| formula | theory | remark | ΔE_f [CH4(g)/H2(g) reference] [eV] |
|---|---|---|---|
| CH2CCHC adsorbed on Ru(0001) | r²SCAN+rVV10//rev-vdW-DF2 | the same calculation in rev-vdW-DF2 missed its lab check | 3.71 |